Computed values

Within r2SCAN+D3(BJ)-ATM, the (001) surface of MgSi2O5 [Cmcm] (4.8 Å film) is found to have a specific surface energy of 1.1 J/m2.